First-principles data

interstitial O at the Σ75 (3 -4 0)/(2 -11 10) 52.2° asymmetric grain boundary in CsCl-type RuAl, site ranked 90 of 127 from the most stable by a learned potential, 0.75 solute atoms per nm²; DFT (r2SCAN) (remark: not checked against measurements); segregation energy from its most stable site in bulk RuAl (negative if bound): 0.15 eV